Within HSE06 hybrid DFT, NaCoGe2O6 (P-31m) (temperature: 300) is found to have a κL along c at 300 K (HSE06, phonon BTE) of 1.59 W m-1 K-1.
AsCuKNaSe₄ (I4̄) was studied in r²SCAN+rVV10, where its mass per unit volume equals 4.14 g/cm³, its energy relative to competing phases equals 12 meV atom⁻¹ and its cohesion energy equals 3.17 eV atom⁻¹.
InNO₄ (I4̄) was studied in r²SCAN+rVV10, where its volume equals 12.8 A^3/atom.
Te₂TlY (R3̄m) was studied in HSE06 hybrid DFT, where its calculated band gap equals 1.03 eV.
CdIn (I41/a) was studied in r2SCAN meta-GGA, where its net magnetic moment μ equals 0.00 μB per atom.
Within r²SCAN+rVV10, Pt₂Se₄Th (Cmmm) is found to have a mass per unit volume of 9.09 g/cm³, an energy relative to competing phases of 243 meV atom⁻¹, a cohesion energy of 5.05 eV atom⁻¹ and a DOS at the Fermi level of 0.23 per eV per atom.
rocksalt thorium mononitride was studied in r2SCAN meta-GGA, where its rms Fermi velocity equals 7.54 10⁵ m/s, its ωp (E ∥ a) equals 6.70 eV, its plasma frequency along the b axis equals 6.70 eV and its plasma energy along the c direction equals 6.70 eV.
TlGaAl2As4 (Pmn21) was studied in r²SCAN+rVV10, where its formation energy per atom equals -0.38 eV atom⁻¹.